* Mo(CH3)(a) → Mo(a) + CH3(a) on the (321) face of molybdenum: RPBE//rev-vdW-DF2 (remark: this method puts whole depositions too far uphill) reaction energy (each species adsorbed separately) -0.23 eV
* bare ruthenium(0001), reaction RuO4 → RuO3* + O* at a full inhibitor layer of hexafluoroacetylacetone (enol) (bound by Hhfac → C5HO2F6* + ½ H2; 2.5 per nm²), less one molecule per cell,, 1.57 nm² surface unit cell: rev-vdW-DF2//r2SCAN+rVV10 (remark: not checked against measurements; the inhibitors move aside, over an unknown barrier) reaction energy (from the separated reactants to the adsorbed products) -4.40 eV
* SiO2 (amorphous, ordinary density, from bond switching), reaction Si-O + HF → Si-F + H-O of one molecule with one Si-O bond, attack on the Si of an SiO4 unit at one 1.62 Å bond chosen for a low saddle point, leaving O shared by 2 Si with a bridging angle of 122°: r2SCAN+rVV10 (remark: this method missed its lab check on reaction energies; the glass is a bond-switching model; the attacked bond doesn't fully break) reaction energy (from the free gas and the empty glass, negative if favourable) -0.60 eV
* BH2N(C(CH3)(NCH(CH3)2))(CH(CH3)2)* → iPr-amd* + BH2* on Cu(111), iPr-amd: N,N'-diisopropylacetamidinate: RPBE//rev-vdW-DF2 (remark: not checked against measurements) reaction energy (each species adsorbed separately) 1.03 eV